We ran r2SCAN+U on MnAl3O6 (space group P1) and found that its calculated bandgap energy is 1.3 eV.
When Ba4Fe3ZrO12 (space group Im-3) is calculated with r2SCAN+U, the net spin moment is 0.6 μB/atom.
When LiCuCoF6 (space group P42nm) is calculated with r2SCAN+U, the density is 4.24 g/cm3 and the energy above the convex hull of competing phases is 9 meV/atom.
When TlCoF6 (space group P-1) is calculated with r2SCAN+U, the heat of formation is -2.1 eV/atom.